transition-state theory on ωB97M-V//r2SCAN+rVV10 gives the reaction O-H* + WOCl4 → O-WOCl3* + HCl on a-Al2O3 with an OH site density of 7.2 sites/nm² (1.11 nm² supercell, gas pressure 10 Pa) (remark: r2SCAN+rVV10 missed its lab check on sticking probabilities; a higher saddle may lie on the way; includes a surface proton's move; one patch of a glass that a learned potential made; other bonds change too; the slab has a lower form) a base-10 logarithm of the per-site net rate in s⁻¹ at 150 °C, assuming no competing reactions of 4.1, a base-10 logarithm of the per-site net rate in s⁻¹ at 250 °C, assuming no competing reactions of 4.1, a base-10 logarithm of the per-site net rate in s⁻¹ at 350 °C, assuming no competing reactions of 4.1 and a base-10 logarithm of the per-site net rate in s⁻¹ at 450 °C, assuming no competing reactions of 4.0. transition-state theory on r2SCAN+rVV10 gives the reaction [C2H2N3]H* + Hf(NMe2)4 → [C2H2N3]Hf(NMe2)3* + HNMe2 (Hf(NMe2)4 = tetrakis(dimethylamido)hafnium) at a full inhibitor layer of 1,2,4-triazole (bound by triazole → C2H3N3*; 3.8 per nm²) on clean ruthenium (0001) surface (1.57 nm² supercell, gas pressure 10 Pa) (remark: not checked against measurements; with estimated vibrations) a base-10 logarithm of the per-site net rate in s⁻¹ at 150 °C, assuming no competing reactions of -5.5, a base-10 logarithm of the per-site net rate in s⁻¹ at 250 °C, assuming no competing reactions of -5.8 and a base-10 logarithm of the per-site net rate in s⁻¹ at 350 °C, assuming no competing reactions of -5.9. transition-state theory on r2SCAN+rVV10 gives the reaction O-H* + Ru(EtCp)2 → O-Ru(EtCp)* + EtCpH (Ru(EtCp)2 = bis(ethylcyclopentadienyl)ruthenium) at a full inhibitor layer of butylphosphonic acid (bound by BuPO3H2 + OH* → PC4H10O3* + H2O; 3.4 per nm²) on a-SiO2 with an OH site density of 4.1 sites/nm² (1.45 nm² supercell, gas pressure 10 Pa) (remark: not checked against measurements; from a constrained structure, not a true saddle; one patch of a glass that a learned potential made; the final products' energy is unknown; the slab has a lower form; with estimated vibrations) a base-10 logarithm of the per-site net rate in s⁻¹ at 150 °C, assuming no competing reactions of -87.4, a base-10 logarithm of the per-site net rate in s⁻¹ at 250 °C, assuming no competing reactions of -71.3 and a base-10 logarithm of the per-site net rate in s⁻¹ at 350 °C, assuming no competing reactions of -60.4. transition-state theory on rev-vdW-DF2//r2SCAN+rVV10 gives the reaction O-H* + MoCl5 → O-MoCl4* + HCl at a full inhibitor layer of (dimethylamino)trimethylsilane (bound by SiMe3(NMe2) + H* → SiC3H9* + C2H7N; 2.5 per nm²) on amorphous HfO2 with 6.7 OH per nm² (1.19 nm² cell, gas at 10 Pa) (remark: not checked against measurements; a product has no bond to the surface, and might desorb; a surface atom is drawn up, over an unknown barrier; from a constrained structure, not a true saddle; one patch of a glass that a learned potential made; the separated products may be too high; with estimated vibrations) a base-10 logarithm of the per-site net rate in s⁻¹ at 250 °C, assuming no competing reactions of -3.4, a base-10 logarithm of the per-site net rate in s⁻¹ at 400 °C, assuming no competing reactions of -3.1 and a base-10 logarithm of the per-site net rate in s⁻¹ at 550 °C, assuming no competing reactions of -2.9. transition-state theory on rev-vdW-DF2//r2SCAN+rVV10 gives the reaction Ru(EtCp)2 → C14H17Ru* + H* (by C-H scission; Ru(EtCp)2 = bis(ethylcyclopentadienyl)ruthenium) at a full inhibitor layer of pivalic acid (bound by tBuCOOH → C5H9O2* + ½ H2; 3.4 per nm²), less one molecule per cell, on bare Cu(111) (1.48 nm² cell, gas at 10 Pa) (remark: not checked against measurements; assumes that the H is carried off; the inhibitors move aside, over an unknown barrier; with estimated vibrations) a base-10 logarithm of the per-site net rate in s⁻¹ at 150 °C, assuming no competing reactions of -8.6, a base-10 logarithm of the per-site net rate in s⁻¹ at 250 °C, assuming no competing reactions of -7.1 and a base-10 logarithm of the per-site net rate in s⁻¹ at 350 °C, assuming no competing reactions of -6.0. transition-state theory on rev-vdW-DF2//r2SCAN+rVV10 predicts that the reaction N-H* + MoCl5 → N-MoCl4* + HCl at a full inhibitor layer of trichloro(propyl)silane (bound by Si(nPr)Cl3 + H* → SiC3H7Cl2* + HCl; 2.6 per nm²) on amorphous Si3N4 with 4.3 NH2 and 4.3 NH per nm² (1.16 nm² cell, gas at 10 Pa) (remark: not checked against measurements; from a constrained structure, not a true saddle; its edge-sharing tetrahedra may be unusually reactive; one patch of a glass that a learned potential made; the slab has a lower form; with estimated vibrations) has a base-10 logarithm of the per-site net rate in s⁻¹ at 250 °C, assuming no competing reactions of -14.6, a base-10 logarithm of the per-site net rate in s⁻¹ at 400 °C, assuming no competing reactions of -11.8 and a base-10 logarithm of the per-site net rate in s⁻¹ at 550 °C, assuming no competing reactions of -10.0. transition-state theory on ωB97M-V//r2SCAN+rVV10 gives the reaction butanal → C4H7O* + H* (as an enolate) on amorphous WO3 with 4.1 × 10¹⁴ OH/cm² (model of W native oxide) (1.46 nm² supercell, gas pressure 10 Pa) (remark: r2SCAN+rVV10 missed its lab check on sticking probabilities; a lower path may exist; one patch of a glass that a learned potential made; the product can fall back, so it assumes a further step that takes 1 s; with estimated vibrations) a base-10 logarithm of the per-site net rate in s⁻¹ at 150 °C, assuming no competing reactions of -16.0, a base-10 logarithm of the per-site net rate in s⁻¹ at 250 °C, assuming no competing reactions of -15.8, a base-10 logarithm of the per-site net rate in s⁻¹ at 350 °C, assuming no competing reactions of -15.6 and a base-10 logarithm of the per-site net rate in s⁻¹ at 450 °C, assuming no competing reactions of -15.5. transition-state theory on rev-vdW-DF2//r2SCAN+rVV10 gives the reaction IMe → C5H7N2* + H* (by C-H scission, on the surface's metal atoms; IMe = 1,3-dimethylimidazol-2-ylidene) on bare TiN(100) surface (1.16 nm² supercell, gas pressure 10 Pa) (remark: this method missed its lab check on sticking probabilities; assumes that the H is carried off) a base-10 logarithm of the per-site net rate in s⁻¹ at 150 °C, assuming no competing reactions of -3.1, a base-10 logarithm of the per-site net rate in s⁻¹ at 250 °C, assuming no competing reactions of -1.1, a base-10 logarithm of the per-site net rate in s⁻¹ at 350 °C, assuming no competing reactions of -1.0 and a base-10 logarithm of the per-site net rate in s⁻¹ at 450 °C, assuming no competing reactions of -0.9. transition-state theory on optB88-vdW//r2SCAN+rVV10 predicts that the reaction [C5H7O2]* + MoCl5 → Cl* + [C5H7O2]MoCl4* at a full inhibitor layer of acetylacetone (enol) (bound by Hacac → C5H7O2* + ½ H2; 3.3 per nm²) on bare Mo(110) (1.54 nm² cell, gas at 10 Pa) (remark: not checked against measurements; each molecule is taken to wait as the bound ion; from a constrained structure, not a true saddle; the adsorbed precursor is ionized, so this holds only at about one per cell; the product can fall back, so it assumes a further step that takes 1 s; with estimated vibrations) has a base-10 logarithm of the per-site net rate in s⁻¹ at 250 °C, assuming no competing reactions of -2.8, a base-10 logarithm of the per-site net rate in s⁻¹ at 400 °C, assuming no competing reactions of -3.6 and a base-10 logarithm of the per-site net rate in s⁻¹ at 550 °C, assuming no competing reactions of -5.5. transition-state theory on rev-vdW-DF2//r2SCAN+rVV10 predicts that the reaction HBpin → C6H12BO2* + H* (by C-H scission; HBpin = pinacolborane) on clean tungsten (110) surface (1.13 nm² supercell, gas pressure 10 Pa) (remark: this method missed its lab check on sticking probabilities; with estimated vibrations) has a base-10 logarithm of the per-site net rate in s⁻¹ at 150 °C, assuming no competing reactions of 4.4, a base-10 logarithm of the per-site net rate in s⁻¹ at 250 °C, assuming no competing reactions of 4.3, a base-10 logarithm of the per-site net rate in s⁻¹ at 350 °C, assuming no competing reactions of 4.3 and a base-10 logarithm of the per-site net rate in s⁻¹ at 450 °C, assuming no competing reactions of 4.2. transition-state theory on optB88-vdW//r2SCAN+rVV10 predicts that the reaction O-[C5H13O2Si]* + HfCl4 → O-HfCl3* + [C5H13O2Si]Cl* at a full inhibitor layer of trimethoxy(propyl)silane (bound by Si(nPr)(OMe)3 + H* → SiC5H13O2* + CH4O; 2.0 per nm²) on a-TiO2 with an OH site density of 4.1 sites/nm² (1.46 nm² supercell, gas pressure 10 Pa) (remark: not checked against measurements; from a constrained structure, not a true saddle; one patch of a glass that a learned potential made; the product can fall back, so it assumes a further step that takes 1 s; the top may be a constrained point on the way into the layer; with estimated vibrations) has a base-10 logarithm of the per-site net rate in s⁻¹ at 150 °C, assuming no competing reactions of -8.7, a base-10 logarithm of the per-site net rate in s⁻¹ at 250 °C, assuming no competing reactions of -8.2 and a base-10 logarithm of the per-site net rate in s⁻¹ at 350 °C, assuming no competing reactions of -9.2. transition-state theory on rev-vdW-DF2//r2SCAN+rVV10 gives the reaction O-H* + Ru(tmm)(CO)3 → O-Ru(CO)3(tmm·H)* (Ru(tmm)(CO)3 = tricarbonyl(trimethylenemethane)ruthenium) on native cobalt oxide, modelled as wurtzite CoO(0001) with 5.7 bridging OH/nm² (1.40 nm² supercell, gas pressure 10 Pa) (remark: this method missed its lab check on sticking probabilities; the product can fall back, so it assumes a further step that takes 1 s; the saddle may be that of another motion; this method nearly closes the oxide's gap; with estimated vibrations) a base-10 logarithm of the per-site net rate in s⁻¹ at 150 °C, assuming no competing reactions of -10.7, a base-10 logarithm of the per-site net rate in s⁻¹ at 250 °C, assuming no competing reactions of -11.3, a base-10 logarithm of the per-site net rate in s⁻¹ at 350 °C, assuming no competing reactions of -11.7 and a base-10 logarithm of the per-site net rate in s⁻¹ at 450 °C, assuming no competing reactions of -12.0. transition-state theory on optB88-vdW//r2SCAN+rVV10 predicts that the reaction O-H* + Zr(NMe2)4 → O-Zr(NMe2)3* + HNMe2 (Zr(NMe2)4 = tetrakis(dimethylamido)zirconium) at a full inhibitor layer of bis(dimethylamino)dimethylsilane (bound by SiMe2(NMe2)2 + H* → SiC4H12N* + C2H7N; 2.3 per nm²) on hydroxylated m-ZrO2(-111) with 4.5 × 10¹⁴ bridging OH/cm² (1.33 nm² supercell, gas pressure 10 Pa) (remark: not checked against measurements; from a constrained structure, not a true saddle; the final products' energy is unknown; the reference layer relaxed to a lower form; with estimated vibrations) has a base-10 logarithm of the per-site net rate in s⁻¹ at 150 °C, assuming no competing reactions of -62.3, a base-10 logarithm of the per-site net rate in s⁻¹ at 250 °C, assuming no competing reactions of -52.0 and a base-10 logarithm of the per-site net rate in s⁻¹ at 350 °C, assuming no competing reactions of -45.0. transition-state theory on optB88-vdW//r2SCAN+rVV10 predicts that the reaction [C4H9S]* + Ru(EtCp)2 → EtCp* + [C4H9S]Ru(EtCp) (Ru(EtCp)2 = bis(ethylcyclopentadienyl)ruthenium) at a full inhibitor layer of butanethiol (bound by BuSH → C4H9S* + ½ H2; 6.1 per nm²), less one molecule per cell, on clean cobalt (0001) surface (1.47 nm² supercell, gas pressure 10 Pa) (remark: not checked against measurements; a structure isn't fully relaxed; an inhibitor lifts off the surface, over an unknown barrier; from a constrained structure, not a true saddle; the final products' energy is unknown; with estimated vibrations) has a base-10 logarithm of the per-site net rate in s⁻¹ at 150 °C, assuming no competing reactions of -35.8, a base-10 logarithm of the per-site net rate in s⁻¹ at 250 °C, assuming no competing reactions of -29.2 and a base-10 logarithm of the per-site net rate in s⁻¹ at 350 °C, assuming no competing reactions of -24.7.